{"compound": "Fe₈Al₂Si", "space_group": "C2/m", "method": "r2SCAN+DMFT at 600 K with a fixed double counting", "sensitivity of the electrical resistivity to a factor-of-ten decrease in the assumed scattering rate [%]": 3, "S²σ (paramagnetic, DMFT, T = 600 K) [μW/(cm K²)]": 0.6, "κel (DMFT, PM phase, T = 600 K) [W m⁻¹ K⁻¹]": 9.3}